Simulation summary

Within r2SCAN, neutral V<sub>Mo</sub> (next to 8 Mo) in Mo<sub>3</sub>Re (P4/mmm) (32-atom supercell) is found to have a density of states within about 0.4 eV of the Fermi energy of 0.767 states/eV per atom.
Within EAM (force field), the D022 zirconium trialuminide(100) surface (7.9 Å slab) is found to have a surface energy σ of 1.03 J m⁻².
The (100) face of hafnium silicon selenide (HfSiSe) (P4/nmm) (7.2 Å slab) was studied in HSEsol, where its ionisation energy equals 4.82 eV.
K2NaLiTa4O12 (Amm2) was studied in PW91 (remark: doubtful), where its electron effective mass equals 0.46 m_0.
Pd<sub>Ni</sub> in nickel monoaluminide (NiAl) (R-3m) (biaxially strained by +1.6% in the (0001) plane ({111} in cubic notation), substituted fraction 1/16) was studied in r2SCAN, where its substitutional energy equals -0.67 eV.
AlPb<sub>11</sub>S<sub>4</sub>Se<sub>4</sub>Te<sub>4</sub> (P3m1) was studied in LAK, where its maximum atom-resolved spin moment equals 0.164 μ_B.
Y<sub>2</sub>ScInAlN<sub>5</sub> (Imm2) was studied in LDA (remark: doubtful: it includes the strain energy of another functional's geometry), where its mixing energy relative to Sc<sub>3</sub>InAlN<sub>5</sub> and Y<sub>3</sub>InAlN<sub>5</sub> in the Imm2 structure equals 10.29 meV atom⁻¹.
Within PBE, the (10-10) surface of wurtzite GeC (P63mc) (16.9 Å film, hydrogen-capped) is found to have an EA of 1.85 eV.
the InAlAsSb(11-20) surface (R3m) (6.5 Å slab) was studied in PBEsol, where its EA equals 4.85 eV.
Neutral V<sub>Se</sub> (site 2 of 4) in Pb<sub>6</sub>SnSe<sub>7</sub> (I4/mmm) (28-atom supercell) was studied in PBE, where its average nearest-neighbor outward relaxation at the defect site equals -0.049 Å and its largest host-atom relaxation distance equals 0.455 Å.
Within GFN1-xTB (tight binding), Si substituting for Ge in simple cubic Ge (Pm-3m) (1 in 32) is found to have a density of states within about 0.4 eV of the Fermi energy of 0.489 states/eV per atom.
The (11-20) face of sodium yttrium sulfide (NaYS<sub>2</sub>) (R-3m) (5.9 Å slab) was studied in rSCAN, where its EA equals 2.76 eV.
Within PBE+D3(BJ), a two-dimensional (2D) nanosheet of 1T-hafnium(IV) sulfide (P-3m1) (2 layers thick) is found to have a mean nearest-neighbour distance of 2.544 Å, a geometric thickness (center to center of the outermost atoms) of 8.717 Å and an avg. interlayer spacing of 5.797 Å.
Al2PAs (P3m1) was studied in LDA, where its volume equals 21.3 Å³/atom.
Within MACE-MPA-0 (machine-learned potential), the Ge<sub>2</sub>N<sub>2</sub>O(110) surface (Imm2) (5.9 Å slab) is found to have a surface energy σ of 1.47 J m⁻².
Within RPBE, the (11-20) surface of w-BN (P63mc) (12.8 Å film) is found to have an ionisation energy of 6.67 eV.
Within r2SCAN, Cd<sub>Al</sub> (site 2 of 2) in Al<sub>4</sub>Zr<sub>2</sub>C<sub>5</sub> (R-3m) (25% Cd doping) is found to have a lattice constant a of 3.385 Å, a c of 42.59 Å, an average distance from the impurity site to the 4 nearest atoms of 2.353 Å and a change in cell volume per atom of 6.612 %.
the In<sub>3</sub>Ga<sub>2</sub>AlP<sub>6</sub>(100) surface (C2) (18.0 Å slab) was studied in PBEsol, where its ionisation energy equals 5.34 eV.
Within LDA, aluminium (Al) (Fm-3m) is found to have a density of states within about 0.4 eV of the Fermi energy of 0.413 states/eV per atom.
Within LDA, Te<sub>As</sub> (next to 3 Al and 1 Ga) in Ga<sub>2</sub>Al<sub>2</sub>PAs<sub>3</sub> (P3m1) (8.33% Te doping) is found to have a calculated widest DOS gap near the Fermi level E<sub>F</sub> of 0.608 eV and a calculated electronic gap between occupied and empty levels of 0.000 eV.
CdSn<sub>5</sub>O<sub>6</sub> (Pm) was studied in PBE+D3(BJ), where its volume equals 17.3 Å³/atom.
TiSi<sub>3</sub>O<sub>8</sub> (C222) was studied in PET-MAD-S 1.6 (machine-learned potential), where its mixing energy relative to TiO<sub>2</sub> and SiO<sub>2</sub> in the I41/amd structure equals 58.10 meV atom⁻¹.
Within r2SCAN, a sheet of BiSb3Se3Te3 (Cm) (1 layer) (remark: doubtful: it includes the strain energy of another functional's geometry) is found to have a formation enthalpy of -0.20 eV/atom.
ordered Sn<sub>0.25</sub>Si<sub>0.75</sub> (Cm) was studied in RPBE, where its volume equals 24.6 Å³/atom.